B3LYP-D4/C-PCM gives the intermediate in the aqueous cleavage of the Si-Ge bond of SiH2-Ge on an edge of a ten-atom cage cut from silicon and capped with H, as on a (100) face, with Si elsewhere (a cluster model of SiGe) by water (3 further explicit waters, in pure water, direct path with no adduct; at this point: with the bond broken and a new group on the center) a Si(central)–Ge(leaving) bond length of 4.294 angstrom, a new Si–O bond length of 1.675 angstrom and a ∠(new ligand–central atom–leaving group) of 41 degrees.
LDA predicts that In-doped SrZrO₃ perovskite with 1 In on Zr sites and 1 interstitial hydrogen per 8 f.u. (stress-free P1 cell, most stable ordering found, pseudocubic frame with a ≤ b ≤ c, single-domain state at 0 K, strain held fixed) (remark: the same calculation in r2SCAN+rVV10 missed its lab check) has a smallest principal component of the static permittivity tensor of 25.2, a second-largest principal static dielectric constant of 27.9 and a largest principal zero-frequency dielectric constant of 35.1.
r2SCAN gives WC in P-6m2 (WC-type structure, in compression along [2-1-10], other stresses relaxed) (remark: the structure may change to another form before the highest stress; past the first instability in r2SCAN) a strain energy at 22% compressive strain of 1740.0 meV atom⁻¹, a strain energy at 23% compressive strain of 1903.9 meV atom⁻¹, a strain energy at 24% compressive strain of 2073.8 meV atom⁻¹, a strain energy at 26% compressive strain of 2445.4 meV atom⁻¹, a strain energy at 28% compressive strain of 2871.1 meV atom⁻¹ and a strain energy at 30% compressive strain of 3374.3 meV atom⁻¹.
ωB97M-V/C-PCM//B3LYP-D4 predicts that the aqueous cleavage of the Si-Sb bond of SiF3-SbH2 (a cluster model of antimony-doped silicon) by HF (3 additional explicit water molecules, 1 M etchant, associative pathway, not the lowest path found) (remark: this method missed its lab check) has a ΔG‡(25 °C, largest rise from reactants or any earlier minimum) of 72.3 kJ/mol.
DD-r2SCAN gives C on N's site next to N on O's site in Si2N2O in Cmc21 (in its lowest form at each charge) (remark: its two charges lie on unlike sites or axes; not checked against measurements) an acceptor ionization energy (−/0) of 2.93 eV, a pressure coefficient of ε(0/-1) − EV of 57 meV/GPa and a pressure coefficient of the energy separation from the (0/-1) level up to the CBM of 7 meV/GPa.
r2SCAN on HSE06 geometries gives Sn substituting for Ga neighboring H at an interstitial site in zinc-blende GaAs (charge +1, spin 1/2, about C3v symmetry, nucleus: As with 3 Ga at 2.47 Å and 1 Sn at 2.60 Å, 2.6 Å from the atom with the most spin, mean of 3 alike) (remark: this charge is never the stable one) a ⁷⁵As nuclear quadrupole coupling constant of 59.9 MHz and a spin-up minus spin-down electron count in the atom's Voronoi cell of 0.071 electrons.
LAK on r2SCAN geometries predicts that a Ga atom (with a share of the trapped electrons; neighbours O at 1.91, 1.92 and 1.99 Å; nearest metal Zn at 2.53 Å; 1.58 Å from the defect) at an O vacancy with one H 2.5 Å away (charge -1; as H on metal; the missing O was bonded to 1 Ga and 2 Zn; the metals nearest to the vacant site are Ga at 1.6 Å, Zn at 1.7 Å, Zn at 2.2 Å, Ga at 2.9 Å and Ga at 3.3 Å) in amorphous Ga-Zn oxide (Ga:Zn = 1:1) (remark: such values missed their lab check; a learned potential made the glass; metals trap two of the electrons) has a ⁷¹Ga quadrupole coupling constant (C_Q) of 39.2 MHz and an asymmetry ηQ of the quadrupole coupling tensor of 0.51.
r2SCAN+rVV10//rev-vdW-DF2 predicts that the decomposition of SiHCl₃* to SiHCl₂* + Cl* over silicon-terminated NbSi₂(10-12) with preadsorbed fluorine (16.3 atoms/nm²) (simulation cell of 1.53 nm² in the surface plane) (remark: the same calculation in rev-vdW-DF2 missed its lab check on clean surfaces' barriers; the layer has a lower arrangement that the search missed; the barrier may be too high, as the path starts above the reactants' lowest state; the surface itself rearranges; the layer rearranges into a higher form than its reference, and a lower one may exist; may include a further rebuilding of the surface) has an ETS relative to the gas-phase reactant of 4.11 eV.
HSE06 gives substitutional Bi neighboring substitutional Te in diamond cubic Si (charge 0, spin 1/2, about C3v symmetry, nucleus: Te with 3 Si at 2.57 to 2.58 Å and 1 Bi at 3.21 Å, part of the defect, 2.57 Å from the atom with the most spin) (remark: probably depends on the cell's size) a spin-up minus spin-down electron count in the atom's Voronoi cell of 0.029 electrons, a spin-up minus spin-down s occupation in the atom's PAW sphere of 0.026 electrons and a d-orbital spin population in the atom's PAW sphere of 0.004 electrons.
rev-vdW-DF2//r2SCAN+rVV10 predicts that the reaction SiCl3* → SiCl2* + Cl* (further dissociation; following Si2Cl6 → SiCl3* + SiCl3*; the grafted Si is bonded to one Ge of the surface; SiCl3 = trichlorosilyl) on adsorbate-free Ge(100) reconstructed p(2×2) with buckled dimers (1.28 nm² slab cell) (remark: not checked against measurements) has an energy of reaction of 0.21 eV and a reaction energy to the product at the most stable site found of -0.02 eV.
r2SCAN+rVV10 predicts that the ligand transfer F* + Sn(acac)2 → acac* + SnF(acac), which hands acac to a top Zr atom (originally bonded to 5 F and 3 O) on fluorine-terminated m-ZrO₂(-111) with a F surface density of 18.0 nm⁻² (lateral cell area of 1.33 nm²) (remark: this method missed its lab check on barriers; a lower path may exist; a more strongly bound state lies off this path; the saddle covers only part of the step; the starting site has a lower form; the surface is metastable, as it has a lower form) has an overall barrier including desorption (largest rise from any state to a later one) of 1.16 eV.
B3LYP-D4/C-PCM with no outer waters predicts that the monoanion [Ta(C₂O₄)₂(OH)₂(H₂O)]⁻ in water solution (pentagonal bipyramidal, singlet, ligand bound by 4 carboxyl O; ligand, in any protonation state: oxalate) has a minimum Ta–O_carboxyl bond distance of 2.062 angstrom, a length of the longest tantalum–carboxyl oxygen bond of 2.155 angstrom, a shortest Ta–OH bond length of 1.900 angstrom, a Ta–OH bond length (max) of 1.951 angstrom and a Ta–OH₂ distance of 2.268 angstrom.
RPBE//rev-vdW-DF2 predicts that Al(CH3CH(CH2)CH3)3 adsorbed on Al-terminated θ-CuAl2(001) precovered with 2.7 (Cp) per nm² (simulation cell of 1.83 nm² in the surface plane) (remark: the same calculation in rev-vdW-DF2 missed its lab check on clean surfaces; an adsorbed state may be short-lived; it binds differently on the clean surface) has an adsorption energy difference from the bare surface (positive if weaker) of 0.24 eV.
r2SCAN+rVV10 gives a C atom (in CH3; bonded to 3 H, and to 2 Rh of the surface) of the adsorbed product of the step OMe* → O* + CH3* (earlier: OMe is adsorbed alone) on bare Rh(111) (coverage 1.01 per nm²) (remark: the product may have lower forms) a shortest C–H bond length of 1.09 angstrom, a length of the longest carbon–hydrogen bond of 1.14 angstrom, a minimum C–Rh bond distance to the substrate of 2.10 angstrom, a largest C(adsorbate)–Rh(surface) bond distance of 2.36 angstrom and a height above the topmost non-hydrogen atom of the adsorbate-free surface of 1.9 angstrom.
r2SCAN gives an O atom (bonded to 1 In and 2 Ga; 3.81 Å from the defect) at an O vacancy holding one H (charge +1; as H on metal; the missing O was bonded to 3 Ga; nearest metals Ga at 1.8 Å, Ga at 1.9 Å, Ga at 2.2 Å, Ga at 3.6 Å and Ga at 3.8 Å) in amorphous InGaO_x (In/Ga = 1/5) (remark: such values missed their lab check; a learned potential made the glass) a ¹⁷O quadrupolar coupling constant C_Q of 4.89 MHz and an asymmetry ηQ of the quadrupole coupling tensor of 0.46.
rev-vdW-DF2 on r2SCAN+rVV10 geometries gives the reaction La-O + H2S → La-SH + H-O of one molecule with one La-O bond in non-crystalline La₂Si₂O₇ (lowest among the bonds of this kind examined) (remark: the same calculation in r2SCAN+rVV10 missed its lab check on reaction energies; a learned potential made the glass; the search is unsure in glasses with a metal; the attacked bond doesn't fully break) a reaction energy relative to the gas-phase molecule and the pristine glass (negative = exothermic) of -0.99 eV.
rev-vdW-DF2 predicts that the band of the C-C stretch of CH3 bonded to C (mixed with the bend of CH bonded to two C and Ru; one mode per cell) at the reacting site after the step Ru(EtCp)2 → C14H17Ru* + H* (Ru(EtCp)2 dissociates at a C-H bond of an ethyl's CH3) on bare iridium (111) substrate (lateral cell size 1.0 nm²) (remark: not checked against measurements; the product may have lower forms) has an infrared intensity per cell for polarization perpendicular to the surface of 0.0 km/mol.
RPBE predicts that Br bound to a monovacancy in cubic Ni in Fm-3m (ferromagnetic, Br with 12 Ni neighbors) (remark: rough, from a coarse k-mesh) has a relaxation volume ΔV_rel of 8.3 Å³.
HSE06 on r2SCAN geometries gives an O atom (bonded to 4 Zn at 1.93 to 2.00 Å) in amorphous InZnO_x (In/Zn = 1/2) (undefected host, quenched structure no. 3) (remark: such values missed their lab check; a learned potential made the glass; the sign means little, as η is near 1) a ¹⁷O quadrupolar coupling constant C_Q of 2.06 MHz.
r2SCAN+rVV10 gives wurtzite AlN co-doped with Ca (8.33% of cation sites) and Hf (8.33% of cation sites) ((0001) film biaxially strained by -1%, one Al₄₀Ca₄Hf₄N₄₈ SQS, P reversal in 48 f.u., lowest path found, path unconstrained) (remark: not checked against measurements) a polarisation switching barrier of 75.6 meV per formula unit.
r2SCAN with HSE06 band edges + a hydrogenic model with r2SCAN's band mass predicts that Re on In's site in wurtzite InN in P63mc (remark: an unsure finite-size correction; spin-orbit coupling matters here, and is left out; less sure for a partly filled d or f shell; this method missed its lab check) has a (3+/4+) CTL above the VBM of 0.59 eV, a (3+/4+) CTL below the CBM of 0.09 eV, a (2+/3+) CTL above the VBM of 0.63 eV, a (2+/3+) CTL below the CBM of 0.05 eV, a (+/2+) CTL above the VBM of 0.66 eV and a (+/2+) CTL below the CBM of 0.02 eV.
B3LYP-D4/C-PCM gives the first transition state in the aqueous cleavage of the In-N bond of In(OH)F(H2O)-NHIn(OH)2(H2O) (a cluster model of InN) by HCl (3 further explicit waters, etchant at 1 mol/L, its parts already together, a path on which the metal first binds the new group; at this point: In-Cl forms) (remark: the vibrations don't confirm a saddle) a modulus of the imaginary frequency ωi of 19 cm-1, a forming In–Cl bond distance of 2.817 angstrom and an entering group–reaction centre–leaving group angle of 84 degrees.
PBEsol gives the band of the Hf-O stretch of OH bonded to Hf (mixed with the bend of OH bonded to Hf; the 2nd highest in wavenumber of 3 such; one mode per cell) at the reacting site before the step Hf-O-H* + ZnEt2 → Hf-O-ZnEt* + C2H6 (earlier: HfCl4 binds at O-H and loses Cl as HCl, then H2O replaces the grafted group's Cl with OH, releasing HCl (three times)) on hydroxylated α-cristobalite SiO₂(101) (single silanols, 4.9 OH/nm²) (lateral cell size 1.6 nm²) (remark: not checked against measurements; less sure, as it couples to atoms that were held) an infrared intensity per cell for polarization perpendicular to the surface of 1.8 km/mol.
HSE06 on r2SCAN geometries gives an O atom (of a hydroxyl; neighbours Ga at 1.99 Å (which has 5 O), Zn at 2.09 Å (5 O); H at 0.974 Å; 0.97 Å from the defect) at interstitial H (charge -1; as a hydroxyl; nearest metals Ga at 2.5 Å, Ga at 2.5 Å, Ga at 2.5 Å, Zn at 2.6 Å and Ga at 3.2 Å) in amorphous Ga-Zn oxide (Ga:Zn = 5:1) (remark: such values missed their lab check; a learned potential made the glass; metals trap two of the electrons) a ¹⁷O quadrupolar coupling constant C_Q of -5.93 MHz and an asymmetry ηQ of the quadrupole coupling tensor of 0.73.